[r2SCAN+rVV10] KAuTl4Se2 (I4/mcm): net magnetic moment μ = 0.00 μ_B/atom